Computed values

Co7W (I4/mmm, #139) by DFT (PBEsol) => magnetic moment per atom 0.89 Bohr magnetons per atom